## CaY2Cu (P4/mmm)
r2SCAN meta-GGA results
formation energy per atom: -0.1 eV/atom

## monocalcium aluminate (P2₁/m, no. 11), Ti_Ca, 1 in every 4 substituted
HSE06 hybrid DFT results
unit-cell edge length a: 5.532 angstrom
lattice constant b: 3.746 angstrom
lattice parameter c: 6.991 angstrom
average distance from the impurity site to the 7 nearest atoms: 2.363 angstrom
volumetric strain based on volume per atom: -1.617 %

## Zr3RuRh2 (P-3m1), (10-10) surface, 8.0 Å film
rMS-RPBEl results
remark: doubtful: it includes the strain energy of another functional's geometry
surface energy σ: 1.8 J m-2

## H₄Mn₂P₂SO₉ (P1, no. 1), widely separated impurity pair
CHGNet 0.3.0 (machine-learned potential) results
remark: not the ground state
E(pair) − E(isolated defects): 0.059 eV

## (100)-oriented GaAlNAs surface (Pmn2₁, no. 31), 6.9 Å thin film
HISS results
remark: doubtful: it includes the strain energy of another functional's geometry
surface energy σ: 0.7 J m-2

## Ti₄Ru₂NiPtBi₄ (I4̄, no. 82)
r2SCAN meta-GGA results
mean atomic volume: 20 A^3/atom

## Hf2TiAl3 (P63/mmc)
MACE-MPA-0 (machine-learned potential) results
remark: without LO-TO splitting
ω_max(Γ): 355 cm-1

## (100)-oriented VAlO₃ surface (P2₁/m, no. 11), 19.6 Å thin film
PBEsol+DMFT results
remark: not the ground state
calculated bandgap energy: 1.4 eV

## In₂CrTeO₈ (Cmmm, no. 65), F_O (next to 1 Cr), 1 in every 16 substituted
HSE06 hybrid DFT results
remark: doubtful
calculated largest gap near EF: 2.026 eV

## Pb₂Ti₃O₈ (P1̄, no. 2), Sb_Pb, 1 in every 4 substituted
r2SCAN+rVV10 results
energy of substitution: 1.2 eV

## ordered Zr₀.₅Ti₀.₅Te₂ (P2/m, no. 10), Fe_Ti, 1 in every 4 substituted
rVV10 results
energy of substitution: 2.5 eV

## Ba₂CaTaO₆ (C2/m, no. 12)
GGA-PBEsol results
compression modulus: 112 GPa

## Mg₃Hf₃Zr (P6₃/m, no. 176), v_Zr⁰, cell size N_atoms = 28
SCAN+rVV10 results
D(E) averaged from about 0.4 eV below to about 0.4 eV above EF: 0.863 states/eV per atom

## KAgHfS₃ (Cmcm, no. 63)
HSE06 hybrid DFT results
calculated bandgap energy: 1.9 eV

## Mg₃Ag₄Al (I4/mmm, no. 139)
PET-OMAD-S (machine-learned potential) results
formation energy per atom: -0.2 eV/atom

## BaSrAl4S8 (C222)
rSCAN results
remark: doubtful: it includes the strain energy of another functional's geometry
ΔH_mix relative to BaAl₂S₄ (Cccm) and SrAl₂S₄ (Cccm): 2.043 meV/atom

## (100)-oriented RbMgMnCl₆ surface (C2, no. 5), 9.8 Å thin film
r2SCAN+rVV10 results
E_vac − E_CBM: 6.4 eV

## (110)-oriented Zr₂AgIn surface (P4/mmm, no. 123), 8.8 Å thin film
HSE06 hybrid DFT results
work function Φ: 3.9 eV

## MnFeBr₄ (R3̄m, no. 166), Te_Br (next to 3 Mn), 1 in every 16 substituted
rVV10 results
energy of substitution: 2.0 eV

## MnRhTe, film, in (110) orientation,, about 11 Å thick, orientation given in the ordered crystal's axes, with iron in place of the outermost manganese
r2SCAN meta-GGA results
work function Φ: 4.3 eV

## InHS (P1̄, no. 2), Sb_S, 1 in every 8 substituted
HSE06+D3(BJ) results
calculated largest gap near EF: 1.199 eV
calculated ε(lowest unoccupied) − ε(highest occupied): 0.387 eV
total magnetic moment per cell: 1 Bohr magnetons
largest local magnetic moment (spin contribution): 0.263 Bohr magnetons

## YHBrI, sheet
r2SCAN+rVV10 results
remark: doubtful
IP: 6.4 eV

## (112̄0)-oriented VCo₂NiSi₅ surface (P3m1, no. 156), 3.8 Å thin film
r2SCAN+rVV10 results
surface energy σ: 2.3 J m-2

## W₂Mo₃S₆Se₄ (Cm, no. 8)
HSE06+D3(BJ) results
calculated largest gap near EF: 1.474 eV
calculated ε(lowest unoccupied) − ε(highest occupied): 1.474 eV

## Na4In3RhSe8 (R-3m)
GGA-PBEsol results
remark: doubtful
hole conductivity effective mass (directional harmonic mean): 0.907 mₑ

## trigonal Ge₂Bi₂Te₅, Liᵢ⁰, pure-element reservoirs, 36-atom supercell
DFT-LDA results
remark: doubtful: it includes the strain energy of another functional's geometry
defect formation energy: -1.2 eV

## (010)-oriented TiCoAl₄ surface (Amm2, no. 38), 3.9 Å thin film
HSE06 hybrid DFT results
remark: doubtful: it includes the strain energy of another functional's geometry
surface energy σ: 1.6 J m-2

## Cd2ZnS2Te (Cm), neutral Te vacancy, 36-atom cell
r2SCAN0 results
calculated largest gap near EF: 2.808 eV
calculated ε(lowest unoccupied) − ε(highest occupied): 2.808 eV

## LaScRhSi2 (I-4m2), (100) surface, 6.2 Å film
TASK results
work function Φ: 3.2 eV

## Ni₂GaSi (P4/mmm, no. 123), Zn_Ni, 1 in every 16 substituted
MACE-MPA-0 (machine-learned potential) results
remark: doubtful: it relaxed to a cell whose proportions differ from the given one's by over 8%
energy of substitution: 1.8 eV

## Bi2Te3-type indium(III) telluride (R3̄m, no. 166), Y_In, 1 in every 14 substituted
r2SCAN+rVV10 results
remark: doubtful: the cells may differ in a second way, such as a distortion that only some of them made, so their differences needn't come from the stated change
D(E) averaged from about 0.4 eV below to about 0.4 eV above EF: 0.161 states/eV per atom

## Ti6CSb2 (Fm-3m)
PET-OMat-S (machine-learned potential) results
formation energy per atom: -0.5 eV/atom